Calculated properties

crystal & space group & functional & atomic volume [A^3/atom] \\
\hline
chalcopyrite CdSiAs2 & I-42d & PET-OMat-S+D3(BJ) (machine-learned potential) & 23.8 \\